DFT results

## tetragonal ordered Al₀.₅Ga₀.₅As (P4/mmm)
DFT (PBEsol) results
theoretical density: 5.571 g/cm³
mean nearest-neighbour (NN) spacing: 2.634 Å
cell parameter a: 3.725 Å
c-axis lattice parameter: 5.296 Å
average distance from the As site to its 6 nearest neighbors: 2.639 Å

## rhombohedral lithium tantalum niobium oxide (Li₂TaNbO₆) (R3̄), P = 7.5 GPa
HSE06@PBE results
calculated band-gap energy: 4.9 eV

## trigonal SnSi₂Ge₃ (P3m1), uniaxial strain ∥ [0001]: +1%
DFT (PBEsol) results
cell parameter a: 4.047 Å
c-axis lattice parameter: 10.07 Å
theoretical density: 4.567 g/cm³
mean nearest-neighbour (NN) spacing: 2.446 Å
minimum first-shell distance around Sn: 2.559 Å
distance from Sn to its farthest first-shell neighbor: 2.655 Å

## rhombohedral ordered CdS₀.₅Se₀.₅ (R3m), (0001)-plane biaxial strain: +3%
PBE+D3(BJ) results
calculated Eg^dir: 0.648 eV

## Mg2SSe (P3m1), at 2 GPa
DFT (PBE) results
lowest optical-branch frequency at the BZ center (negative for an imaginary mode): 70.01 cm⁻¹
mean electronic dielectric constant ε∞: 4.344

## PtSe (Fm-3m)
DFT-LDA results
density of electronic states g(E) within roughly 0.2 eV on either side of the Fermi level: 0.506 states/eV per atom
average vF: 10.85 10⁵ m/s

## orthorhombic scandium indium gallium nitride (ScInGaN₃) (Imm2), (001)-plane biaxial strain: +1.2%
B3LYP results
calculated Eg^dir: 2.975 eV

## BiInPBr, ultrathin sheet
DFT (PBEsol) results
lowest optical-branch frequency at the BZ center (negative for an imaginary mode): 61.52 cm⁻¹

## AgAu3Se2 (R-3m)
DFT (PBEsol) results
ΔHf: 0.1 eV/atom

## orthorhombic ordered W₀.₅Mo₀.₅N (Pmm2)
DFT (PBE) results
density of electronic states g(E) within roughly 0.2 eV on either side of the Fermi level: 0.534 states/eV per atom
average vF: 5.339 10⁵ m/s
Hill-averaged shear modulus GH: 134.0 GPa
E_Hill: 357.1 GPa
ν_VRH: 0.332
longitudinal wave velocity of the polycrystalline aggregate: 6.559 km s⁻¹

## ScZnAlC2 (P-4m2), at 4 GPa
DFT (PBEsol) results
cell parameter a: 3.620 Å
c-axis lattice parameter: 4.889 Å
theoretical density: 4.181 g/cm³
mean nearest-neighbour (NN) spacing: 2.182 Å
minimum first-shell distance around Al: 2.187 Å
distance from Al to its farthest first-shell neighbor: 2.445 Å

## FeSi-type AlPt
DFT (PBE) results
lowest optical-branch frequency at the BZ center (negative for an imaginary mode): 91.27 cm⁻¹

## cubic PrBa₂SbO₆ (Fm3̄m), under biaxial strain of +2.4% in the (110) plane, other dimensions fixed
SevenNet-l3i5 (machine-learned potential) results
strain energy per atom: 15.36 meV/atom
mean in-plane normal stress in the tension-positive convention: 5.791 GPa

## cubic SnO₂ (tin dioxide) (Fd3̄m)
optB88-vdW results
conduction-band effective mass: 0.24 m_0
experimental value: SnO2 (P42/mnm): electron mass 0.3 m_e (density-of-states)

## monoclinic hafnium tungsten oxide (HfWO₅) (Pm), under +2.4% shear between [010] and [001]
mBJ results
conduction-band effective mass: 0.94 m_0

## rhombohedral SbFeAl₂O₆ (R3)
PBE+U results
cell parameter a: 5.150 Å
c-axis lattice parameter: 13.91 Å

## orthorhombic ordered Sn₀.₂₅Ge₀.₇₅O₂ (Cmmm), uniaxial ε_[001] = -4.5%, ε⊥ = 0
r2SCAN+D3(BJ) results
conduction-band effective mass: 0.29 m_0

## Sn4S7Se (P3m1)
PET-OMat-S+D3(BJ) (machine-learned potential) results
Hill-averaged shear modulus GH: 22.56 GPa
E_Hill: 56.05 GPa
stiffness matrix element C11: 125.8 GPa
stiffness matrix element C12: 36.07 GPa
stiffness matrix element C13: 10.66 GPa
stiffness matrix element C33: 33.71 GPa

## rhombohedral zinc bismuth fluoride (ZnBiF₆) (R3̄), uniaxial strain ∥ [0001]: -2.4%
DFT (PBE) results
density of electronic states g(E) within roughly 0.2 eV on either side of the Fermi level: 0.262 states/eV per atom
strain energy per atom: 0.964 meV/atom
uniaxial stress σ (positive in tension): -0.766 GPa

## orthorhombic HfLuNO₂ (Pmma)
DFT (PBEsol) results
ΔHf: -2.5 eV/atom

## ZrWMo (Imma), +1% biaxial strain in the (001) plane
vdW-DF-C09 results
density of electronic states g(E) within roughly 0.2 eV on either side of the Fermi level: 0.510 states/eV per atom
strain energy per atom: 3.129 meV/atom
mean in-plane normal stress in the tension-positive convention: 2.659 GPa

## orthorhombic Al₂InAs₂Sb (Imm2), uniaxial strain ∥ [010]: -0.8%
DFT (PBEsol) results
distance from As to its farthest first-shell neighbor: 2.634 Å
mean transverse strain ε_trans: 0.204 %

## cubic Cu-Pt compound CuPt₇ (Fm3̄m), uniaxial ε_[110] = +1%, ε⊥ = 0
GFN1-xTB (tight binding) results
strain energy per atom: 1.295 meV/atom
uniaxial stress σ (positive in tension): 1.816 GPa

## monoclinic hafnium vanadium titanium oxide (HfV₂TiO₈) (Pm), P = 8 GPa
DFT (PBEsol) results
net spin moment: 0.2 μB per atom